{"compound": "loss of one H atom from adsorbed CH3N(CH)CH3 to the Cu(111) surface, leaving CH3N(C)CH3* and H*", "method": "RPBE//rev-vdW-DF2", "forward activation barrier from the adsorbed reactant [eV]": 0.74}
{"compound": "H atom transfer from adsorbed CH3CH2CH2N(CH3)CH3 to the Al-terminated θ-CuAl2(001) surface, leaving CH3CHCH2N(CH3)CH3*", "method": "RPBE//rev-vdW-DF2", "forward activation barrier from the adsorbed reactant [eV]": 1.50, "E_TS − E(gas-phase reactant) [eV]": 1.43}
{"compound": "reaction Ta((CH3)3CN)(N(CH3)2)3* → Ta(N(CH3)2)3* + (CH3)3CN* on Al-terminated Al3Ta(110)", "method": "r2SCAN+rVV10//rev-vdW-DF2", "remark": "the same calculation in rev-vdW-DF2 missed its lab check", "forward activation barrier from the adsorbed reactant [eV]": 1.65, "E_TS − E(gas-phase reactant) [eV]": -1.15}
{"compound": "reaction Ru(C2H5)Cp(CO)2* → Ru(cyclo[CCHCHCHCH])(C2H5)(CO)2* + H* on Ru(0001)", "method": "r2SCAN+rVV10//rev-vdW-DF2", "remark": "the same calculation in rev-vdW-DF2 missed its lab check", "forward activation barrier from the adsorbed reactant [eV]": 0.15, "E_TS − E(gas-phase reactant) [eV]": -3.17}
{"compound": "Cl loss from SiCl3N(C(CH3)(NCH(CH3)2))(CH(CH3)2)* to give SiCl2N(C(CH3)(NCH(CH3)2))(CH(CH3)2)* + Cl* on NiSi(111) (Ni/Si-terminated)", "method": "RPBE//rev-vdW-DF2", "remark": "a lower, chelated state may have been missed; the reactant is unbound in this method, so this means little", "forward activation barrier from the adsorbed reactant [eV]": 0.95}
{"compound": "the reaction CH2CCHC(CH2)O* → CH2C(O)CHCCH* + H* on Mo(110)", "method": "r2SCAN+rVV10//rev-vdW-DF2", "remark": "the same calculation in rev-vdW-DF2 missed its lab check", "forward activation barrier from the adsorbed reactant [eV]": 0.39}
{"compound": "the reaction C2H6* → C2H5* + H* on Si-terminated C49-TiSi2(021) (axes a < c < b)", "method": "rev-vdW-DF2", "remark": "this method missed its lab check", "forward activation barrier from the adsorbed reactant [eV]": 1.48, "E_TS − E(gas-phase reactant) [eV]": 1.27}
{"compound": "bond-breaking step that turns adsorbed CH3F into adsorbed CH3 plus fluorine adatom on Co/Si-terminated CoSi(100)", "method": "RPBE//rev-vdW-DF2", "forward activation barrier from the adsorbed reactant [eV]": 1.10, "E_TS − E(gas-phase reactant) [eV]": 1.16}
{"compound": "reaction HMe-amd* → Me-amd* + H* on Rh(111)", "system": "HMe-amd: N,N'-dimethylacetamidine, Me-amd: N,N'-dimethylacetamidinate", "method": "RPBE//rev-vdW-DF2", "forward activation barrier from the adsorbed reactant [eV]": 0.46, "E_TS − E(gas-phase reactant) [eV]": 0.26}
{"compound": "surface reaction Ti(NH)Cl4_ads → TiCl4_ads + NH_ads at the N/Ti-terminated (100) surface of TiN", "method": "rev-vdW-DF2", "remark": "this method missed its lab check; the barrier may be too low, as DFT didn't follow the whole path", "forward activation barrier from the adsorbed reactant [eV]": 1.99}
{"compound": "surface reaction NH_ad → H_ad + N_ad on the Al termination of γ-TiAl(110)", "method": "rev-vdW-DF2", "remark": "this method missed its lab check", "forward activation barrier from the adsorbed reactant [eV]": 0.95}
{"compound": "the reaction Ir(MeCp)(cod)* → Ir(cyclo[C(CH2)CHCHCHCH])(cod)* + H* on Ir(111) precovered with 0.6 (MeCp) per nm²", "system": "1.61 nm² cell, cod: 1,5-cyclooctadiene", "method": "RPBE//rev-vdW-DF2", "remark": "the reactant is unbound in this method, so this means little", "forward activation barrier from the adsorbed reactant [eV]": 0.83}
{"compound": "transformation of the adsorbed CCHCHCHCH ring into CHCHCHCCH* at the Si-terminated IrSi(011) surface (axes chosen so that b < a < c)", "method": "RPBE//rev-vdW-DF2", "remark": "the barrier may be too low, as DFT didn't follow the whole path", "forward activation barrier from the adsorbed reactant [eV]": 1.04}
{"compound": "the reaction CCN* → CN* + C* on Al-terminated RuAl(100)", "method": "RPBE//rev-vdW-DF2", "forward activation barrier from the adsorbed reactant [eV]": 1.86}
{"compound": "the reaction SiFI3* → SiFI2* + I* on Ni-terminated δ-Ni2Si(100) (axes b < a < c)", "method": "optB88-vdW//rev-vdW-DF2", "remark": "the same calculation in rev-vdW-DF2 missed its lab check", "forward activation barrier from the adsorbed reactant [eV]": 0.11, "E_TS − E(gas-phase reactant) [eV]": -1.72}
{"compound": "the reaction CH3CHC(O)CHCHCHCH* → CH2CHC(O)CHCHCHCH* + H* on Ni(111)", "method": "RPBE//rev-vdW-DF2", "remark": "close to its periodic image, so may depend on the cell's size", "forward activation barrier from the adsorbed reactant [eV]": 0.76}